Calculated properties

At the r2SCAN+rVV10 level, (001)-oriented polar orthorhombic Hf0.5Zr0.5O2 (space group Pca2_1) between short-circuited nitrogen-terminated TiN(111) electrodes (8 cation monolayers, ordered alloy, rock-salt TiN coherently strained to the film, ideal abrupt single-domain model, polarization with respect to cubic fluorite (Fm-3m), O-deficient top interface with 1/2 O missing per outermost cation, P away from the top interface) (remark: the same calculation in HSE06 missed its lab check) shows an electron Schottky barrier height with polarization pointing away from the interface of 2.45 eV, an electron barrier height for polarization directed toward the interface of 4.31 eV, a hole SBH at the interface on the tail side of the polarization vector of 2.23 eV and a hole barrier height for polarization directed toward the interface of 0.37 eV.